compound  case  theory  remark  NQCC C_Q for ¹⁷O [MHz]
amorphous InGaZnO$_{4}$ cooled from the melt at 3 K/ps  O atom (bonded to 2 In and 1 Ga; 3.99 Å from the defect) at an O vacancy holding one H (charge -1; as H on metal; the missing O was bonded to 1 In, 1 Ga and 2 Zn; nearest metals Ga at 1.2 Å, Ga at 1.7 Å, Ga at 2.8 Å, Zn at 3.0 Å and In at 3.3 Å)  HSE06 on r²SCAN geometries  such values missed their lab check; a learned potential made the glass; it may ionize in a larger cell; metals trap two of the electrons, and in HSE06 such forms are almost never as stable as charge +1  5.03